Task: estimate the r2SCAN meta-GGA result for a (001)-cut slab of Nb2Cu (~9 Å thick).
Answer: work function φ 3.61 eV

Task: estimate the r2SCAN meta-GGA result for ordered In0.5Ga0.5P0.5Sb0.5(100) surface in Pmm2 (t_film = 6.3 Å).
Answer: ionisation energy 4.66 eV

Q: What does GAM give for RbLiZnO2(110) surface in C2/m (t_film = 12.7 Å) (remark: doubtful: it includes the strain energy of another functional's geometry)?
A: The surface energy σ is 0.73 J/m2.

Task: estimate the DFT (PBEsol) result for an indium-for-magnesium substitution in antifluorite dimagnesium germanide in Fm-3m (1 out of 16).
Answer: calculated energy gap between occupied and unoccupied states 0.000 eV